Simulation summary

crystal & symmetry & functional & remark & energy of formation [eV per atom] & experiment \\
\hline
rhombohedral ordered Cd$_{0.5}$Zn$_{0.5}$Se & R3m & DFT (PBEsol) & - & -0.59 & - \\
orthorhombic InS$_6$Sb$_3$ & Cmc2$_1$ & PET-OMat-S+D3(BJ) (machine-learned potential) & - & -0.36 & - \\
LaCoIrGe2 & I-4m2 & r2SCAN+rVV10 & - & -0.69 & - \\
Rh3Sn & Pm-3m & SCAN+rVV10 & - & -0.23 & - \\
tetragonal GeHfV & P4/nmm & r2SCAN meta-GGA & - & -0.69 & - \\
tetragonal CsO$_4$OsRb & I$\bar{4}$ & SevenNet-0+D3(BJ) (machine-learned potential) & doubtful: it relaxed to a cell whose proportions differ from the given one's by over 8% & -1.35 & - \\
SrH4N2 & I41/amd & r2SCAN meta-GGA & - & -0.66 & formation enthalpy -83.2 kcal/mol (298 K) \\
orthorhombic HfMo$_2$O$_8$ & Pmn2$_1$ & r2SCAN meta-GGA & - & -2.62 & - \\
LaYBi & I4/mmm & vdW-DF-cx & doubtful: it includes the strain energy of another functional's geometry & -0.71 & - \\
monoclinic Al$_3$Sr$_2$Zn & Cm & r2SCAN meta-GGA & - & -0.30 & - \\
rhombohedral CHf$_2$Zn & R$\bar{3}$m & DFT-LDA & doubtful: it includes the strain energy of another functional's geometry & -0.60 & - \\
hexagonal AsHf$_6$MnP & P$\bar{6}$ & MS-B86bl & doubtful: it includes the strain energy of another functional's geometry & -0.64 & - \\
cubic IK$_2$LaO$_6$ & Fm$\bar{3}$m & r2SCAN meta-GGA & - & -1.88 & - \\
tetragonal Ga$_3$Re & P4$_2$/mnm & DFT (PBEsol) & - & -0.08 & - \\
tetragonal La$_2$Sb$_2$Y & P4/mbm & PET-OMAD-S (machine-learned potential) & - & -1.03 & - \\
KReCl6 & Fm-3m & DFT (PBEsol) & - & -0.96 & - \\
monoclinic CdHgTe$_8$Zn$_6$ & Cm & r2SCAN meta-GGA & - & -0.50 & - \\
tetragonal Al$_5$CoNi$_2$Ru$_2$ & P4mm & OFR2 & doubtful: it includes the strain energy of another functional's geometry & -0.66 & - \\
rhombohedral BaCoLa$_2$ & R$\bar{3}$m & r2SCAN meta-GGA & - & 0.04 & - \\
tetragonal AuCu$_2$ & I4/mmm & r2SCAN+SOC & doubtful: it includes the strain energy of another functional's geometry & -0.03 & - \\
Zr4NbC2N3 & R3m & DFT-LDA & doubtful: it includes the strain energy of another functional's geometry & -1.69 & - \\
monoclinic AgAu$_7$Bi$_2$In$_4$Sb$_2$ & Cm & optB88-vdW & doubtful: it includes the strain energy of another functional's geometry & -0.02 & - \\
orthorhombic As$_2$CaHgSr & Cmc2$_1$ & PBEsol+D3 & doubtful: it includes the strain energy of another functional's geometry & -1.05 & - \\
tetragonal AlAs$_2$In$_2$P & I$\bar{4}$m2 & HSE06 hybrid DFT & - & -0.44 & - \\